{"formula": "a-SiO2 (4.1 OH/nm²)", "case": "band of the N-C stretch of CH3 bonded to N (mixed with the N-C stretch of CH2 bonded to C and N; one mode per cell) at the reacting site before the step O-H* + (O)2Hf(NEtMe)2* → (O)3Hf(NEtMe)* + HNEtMe (earlier: Hf(NEtMe)4 binds at O-H and loses NEtMe as HNEtMe, then the grafted group loses NEtMe as HNEtMe to another O-H), 1.5 nm² surface cell", "xc": "r2SCAN+rVV10", "remark": "such values missed their lab check in r2SCAN+rVV10; one small patch, and a learned potential made the glass", "band position (harmonic approximation) [cm⁻¹]": 1151}